{"compound": "CrSe2", "space_group": "Fd-3m", "method": "rev-vdW-DF2", "net spin moment [μB/atom]": 0.7}